An O atom (neighbours Ga at 1.87 Å (which has 3 O), In at 2.04 Å (5 O), In at 2.27 Å (5 O), Zn at 2.31 Å (4 O); 2.82 Å from the defect) at an O vacancy holding one H (charge 0; as H on metal; the missing O was bonded to 3 In and 1 Zn; nearest metals Zn at 1.8 Å, In at 2.2 Å, In at 2.4 Å, In at 2.6 Å and Zn at 3.0 Å) in amorphous-phase InGaZnO$_{4}$ was studied in r²SCAN (remark: not checked against measurements; a learned potential made the glass; it may ionize in a larger cell; this form is never the stable one in HSE06), where its A$_{iso}$(¹⁷O) equals -80.0 MHz, its ¹⁷O hyperfine coupling A$_{xx}$ (smallest-magnitude principal value) equals -66.0 MHz, its intermediate-magnitude ¹⁷O A-tensor principal component equals -66.0 MHz and its principal value of A(¹⁷O) with the largest magnitude equals -107 MHz.